Computed values

1. MoVSe4 (molybdenum vanadium selenide) (P-3m1, trigonal), In atom occupying a vanadium lattice site, site fraction 1/6: rVV10 density of states within about 0.4 eV of the Fermi level 0.348 states/eV per atom, spin polarisation near the Fermi level 7.21 %, net spin moment of the cell 4.28 μB, largest spin moment on one atom 0.969 μB
2. Pt3Al (P4/mbm), Y substituting for Pt (site 2 of 3), 1 in 24: N12 density of states within about 0.4 eV of the Fermi level 0.455 states/eV per atom
3. Hf3Ti4C2N5 (R3m, rhombohedral), Zr atom occupying a Hf lattice site (site 2 of 3), doped with 11.1% zirconium: DFT-r2SCAN density of states within about 0.4 eV of the Fermi level 0.328 states/eV per atom
4. V2AlC MAX phase (P63/mmc): rVV10 density of states within about 0.4 eV of the Fermi level 0.560 states/eV per atom
5. Ca7Sn2GeN2 (Cmmm, orthorhombic), neutral vacancy on the Ca sublattice (site 2 of 4), 24-atom host supercell: r2SCAN+SOC density of states within about 0.4 eV of the Fermi level 0.329 states/eV per atom
6. Ti2NbSn (Fm-3m), neutral Ti-on-Sn antisite, 32-atom cell: WC density of states within about 0.4 eV of the Fermi level 0.995 states/eV per atom
7. NbCoTe2 (niobium cobalt telluride) (Cmce, orthorhombic): HISS density of states within about 0.4 eV of the Fermi level 0.427 states/eV per atom
8. BaPt4In6 intermetallic (P-6m2, hexagonal), Pb atom occupying an In lattice site (12-fold site), site fraction 1/18: DFT-HSE06 density of states within about 0.4 eV of the Fermi level 0.294 states/eV per atom
9. Zr5TaGe4 (P4/m), In substituting for Ge, 1 in 12: DFT-PBEsol density of states within about 0.4 eV of the Fermi level 0.645 states/eV per atom
10. La8Ir3PdAu4 intermetallic (R-3m, rhombohedral), neutral Pd-on-Au antisite defect (site 1 of 2), 32-atom host supercell: r2SCAN+SOC density of states within about 0.4 eV of the Fermi level 0.554 states/eV per atom
11. ordered CaPd2P0.5As1.5 (P-4m2, tetragonal), neutral Ca interstitial, 40-atom host supercell: DFT-HSE06 density of states within about 0.4 eV of the Fermi level 0.294 states/eV per atom
12. La2Ag3CuSn4 intermetallic (P-4m2, tetragonal), neutral Cu-on-Ag antisite defect (5-fold site), 30-atom host supercell: DFT-HSE06 density of states within about 0.4 eV of the Fermi level 0.318 states/eV per atom